{"formula": "Nb2VCN2", "sg": "I4/mmm", "case": "(110) surface, 4.3 Å film", "xc": "PET-OMat-S (machine-learned potential)", "specific surface energy [J m-2]": 1.07}
{"formula": "Al2S3(0001) slab", "sg": "R-3c", "case": "10.9 Å thin film", "xc": "r2SCAN", "remark": "doubtful: it includes the strain energy of another functional's geometry", "specific surface energy [J m-2]": 0.26}